Simulation summary

- Sn3TaS5Se3 (Pm): DFT-PBEsol (remark: doubtful: it includes the strain energy of another functional's geometry) E_form -0.49 eV/atom